r2SCAN+SOC run on ordered Pt2Ge0.2Si0.8 in P-1, triclinic, Sn on the Si site (Sn_Si) (site 2 of 2), substitution level 1/8 finished: DOS near EF (about ±0.4 eV) = 0.222 states/eV per atom
PBEsol run on YbCoIn5 in P4/mmm, tetragonal, neutral In monovacancy (V_In) (12-fold site), 28-atom host supercell (remark: doubtful: the average over energy may be far from the value at the Fermi level itself, and can even change the other way) finished: DOS near EF (about ±0.4 eV) = 1.536 states/eV per atom
PBEsol run on TiTa2Fe3 in P4/mmm, tetragonal, Ru on the Fe site (Ru_Fe) (14-fold site), substitution level 1/12 finished: DOS near EF (about ±0.4 eV) = 0.781 states/eV per atom, spin polarisation of the electronic states near the Fermi level = 51.59 %, net spin magnetisation per cell = 6.731 μ_B, highest spin moment of any atom = 1.113 μ_B
SOGGA run on TaFeGe in P63mc, Nb substituting for Ta, 1 in 12 finished: DOS near EF (about ±0.4 eV) = 0.738 states/eV per atom, spin polarisation of the electronic states near the Fermi level = -39.54 %, net spin magnetisation per cell = 11.09 μ_B, highest spin moment of any atom = 0.952 μ_B
PBEsol run on Rh2Si in Pnma, Al substituting for Si, 1 in 8 finished: DOS near EF (about ±0.4 eV) = 0.655 states/eV per atom
SOGGA run on SrNi4SbAs2 in P4/mmm, tetragonal, neutral H interstitial defect (H_i), 32-atom host supercell finished: DOS near EF (about ±0.4 eV) = 0.666 states/eV per atom
PBEsol run on CaCu4In8 in C2/m, monoclinic finished: DOS near EF (about ±0.4 eV) = 0.332 states/eV per atom
r2SCAN run on Mo2RhPt in Pmm2, neutral Pt vacancy, 32-atom cell finished: DOS near EF (about ±0.4 eV) = 0.701 states/eV per atom
r2SCAN run on Mg4YPt2 in P42/mnm finished: DOS near EF (about ±0.4 eV) = 0.495 states/eV per atom
HSE06 run on Ge5Se6 in C2/m finished: DOS near EF (about ±0.4 eV) = 0.339 states/eV per atom
HSEsol run on ScAl2Si in I-4m2, tetragonal, neutral Al-on-Si antisite (Al_Si), 36-atom host supercell finished: DOS near EF (about ±0.4 eV) = 0.310 states/eV per atom
r2SCAN run on MgRhCo2C in P4/mmm, tetragonal, neutral Mg-on-Rh antisite (Mg_Rh), 30-atom host supercell finished: DOS near EF (about ±0.4 eV) = 0.536 states/eV per atom, spin polarisation of the electronic states near the Fermi level = -17.99 %, net spin magnetisation per cell = 13.07 μ_B, highest spin moment of any atom = 1.347 μ_B
r2SCAN run on Co2ZrSi2 in I4/mmm, tetragonal, Bi on the Zr site (Bi_Zr), substitution level 1/5 finished: DOS near EF (about ±0.4 eV) = 0.532 states/eV per atom
vdW-DF-C09 run on Y2AgNi3Ge4 in C222, orthorhombic finished: DOS near EF (about ±0.4 eV) = 0.480 states/eV per atom
r2SCAN run on ZrTa3C4 in Pmmm, orthorhombic, neutral Ta monovacancy (V_Ta) (site 2 of 2), 32-atom host supercell finished: DOS near EF (about ±0.4 eV) = 0.238 states/eV per atom
r2SCAN+D3(BJ) run on ordered Hf0.5Zr0.5S1.5Te0.5 in P-3m1, trigonal, neutral Zr monovacancy (V_Zr), 36-atom host supercell finished: DOS near EF (about ±0.4 eV) = 0.145 states/eV per atom
r2SCAN+D4 run on Ag4Cu in C2/m, monoclinic, neutral N interstitial defect (N_i), 30-atom host supercell finished: DOS near EF (about ±0.4 eV) = 0.255 states/eV per atom
HISS run on L12 TaIr3 finished: DOS near EF (about ±0.4 eV) = 0.193 states/eV per atom
r2SCAN+rVV10 run on Sc8GeAs5 in I-4, Sb substituting for As (site 1 of 2), 1 in 10 finished: DOS near EF (about ±0.4 eV) = 0.839 states/eV per atom
LDA run on PdSn6Bi2 in P31m, trigonal, Pb on the Bi site (Pb_Bi), substitution level 1/6 finished: DOS near EF (about ±0.4 eV) = 0.445 states/eV per atom
r2SCAN+SOC run on Ba3MgLa3Se8 in R-3m, rhombohedral finished: DOS near EF (about ±0.4 eV) = 0.253 states/eV per atom
PBEsol run on Sc3Rh2Pt in P4/mmm, Ti substituting for Sc (next to 4 Pt and 4 Rh), 16.7% Ti finished: DOS near EF (about ±0.4 eV) = 0.723 states/eV per atom
r2SCAN run on HfWMo2Si8 in Cmmm, neutral Si vacancy (next to 1 Hf, 4 Mo and 5 Si), 24-atom cell finished: DOS near EF (about ±0.4 eV) = 0.369 states/eV per atom
HSE06 run on TaIrCu4 in F-43m, cubic, neutral Ta-on-Ir antisite (Ta_Ir), 24-atom host supercell finished: DOS near EF (about ±0.4 eV) = 0.476 states/eV per atom
PBEsol run on LaPt2Zn2 in P4/mmm, tetragonal, neutral La monovacancy (V_La), 30-atom host supercell finished: DOS near EF (about ±0.4 eV) = 0.450 states/eV per atom
r2SCAN+rVV10 run on Pd5InGe in P4/mmm, neutral Ge vacancy, 28-atom cell finished: DOS near EF (about ±0.4 eV) = 0.480 states/eV per atom
PBEsol run on Ca2Pt3AuGe4 in P-4m2, tetragonal, neutral B interstitial defect (B_i), 30-atom host supercell finished: DOS near EF (about ±0.4 eV) = 0.422 states/eV per atom
HISS run on Cu5SbAs2Se8 in P1, triclinic, dopants close together finished: DOS near EF (about ±0.4 eV) = 0.277 states/eV per atom
optB88-vdW run on Pd5BiSe2, In substituting for Bi in a sheet, 1 in 4 finished: DOS near EF (about ±0.4 eV) = 0.585 states/eV per atom
HSE06 run on Y3AgAl3Ge2 in P31m finished: DOS near EF (about ±0.4 eV) = 0.332 states/eV per atom
SOGGA run on Si11C in P-4m2, tetragonal finished: DOS near EF (about ±0.4 eV) = 0.076 states/eV per atom
PBEsol run on La2Zn2In3 in P21/m, neutral In vacancy (6-fold site), 28-atom cell finished: DOS near EF (about ±0.4 eV) = 0.570 states/eV per atom